AlGa₂Li₃O₆ [C2/m] was studied in DFT (r2SCAN), where its ρ_calc equals 4.59 g/cm^3, its signed distance to the hull of all other phases (positive above) equals 33 meV atom⁻¹ and its cohesive energy Ec equals 5.02 eV atom⁻¹. GdTl₂O₂Cl [P3̄m1] was studied in r²SCAN+rVV10, where its ρ_calc equals 8.66 g/cm^3, its signed distance to the hull of all other phases (positive above) equals 129 meV atom⁻¹ and its cohesive energy Ec equals 4.69 eV atom⁻¹. Within r²SCAN+rVV10, V3Ni4Sb4 [I-42m] is found to have a ρ_calc of 7.51 g/cm^3, a signed distance to the hull of all other phases (positive above) of 35 meV atom⁻¹, a cohesive energy Ec of 4.39 eV atom⁻¹ and a total density of states (TDOS) at EF of 0.61 per eV per atom. AuKS₂ [Pmmm] (treated as non-magnetic) was studied in DFT (r2SCAN), where its ρ_calc equals 4.75 g/cm^3 and its cohesive energy Ec equals 3.22 eV atom⁻¹. Within DFT (r2SCAN), OsCs₂O₄ [P6₃/mcm] is found to have a ρ_calc of 6.07 g/cm^3, a signed distance to the hull of all other phases (positive above) of -16 meV atom⁻¹ and a cohesive energy Ec of 4.52 eV atom⁻¹. USiB [P6₃/mmc] (treated as non-magnetic) was studied in DFT (r2SCAN), where its ρ_calc equals 10.66 g/cm^3, its cohesive energy Ec equals 5.77 eV atom⁻¹ and its total density of states (TDOS) at EF equals 1.696 per eV per atom. BiMg₄KAs₂ [R3̄m] was studied in r²SCAN+rVV10, where its ρ_calc equals 3.80 g/cm^3, its signed distance to the hull of all other phases (positive above) equals 66 meV atom⁻¹ and its cohesive energy Ec equals 2.76 eV atom⁻¹. Within DFT (r2SCAN), Cu4Mg5S7 [P-3m1] is found to have a ρ_calc of 3.83 g/cm^3, a signed distance to the hull of all other phases (positive above) of 46 meV atom⁻¹ and a cohesive energy Ec of 3.88 eV atom⁻¹. Within r²SCAN+D4, PF₃NH₃ [Cm] is found to have a ρ_calc of 1.73 g/cm^3. Within DFT (r2SCAN), Fe₄TiSi₃ [P4/mmm] is found to have a ρ_calc of 6.90 g/cm^3, a signed distance to the hull of all other phases (positive above) of -11 meV atom⁻¹ and a cohesive energy Ec of 5.08 eV atom⁻¹. Zr4H [Pm-3m] was studied in DFT (r2SCAN), where its ρ_calc equals 6.43 g/cm^3, its signed distance to the hull of all other phases (positive above) equals 94 meV atom⁻¹, its cohesive energy Ec equals 5.12 eV atom⁻¹ and its total density of states (TDOS) at EF equals 1.16 per eV per atom. Within r²SCAN+rVV10, U₂SbN₂ [I4/mmm] is found to have a ρ_calc of 11.21 g/cm^3, a signed distance to the hull of all other phases (positive above) of -178 meV atom⁻¹, a cohesive energy Ec of 6.38 eV atom⁻¹ and a total density of states (TDOS) at EF of 0.47 per eV per atom. As measured, it has a density of 11.116 g/cm³ ((Na0.25Bi0.75)2O2Cl type, X-ray density).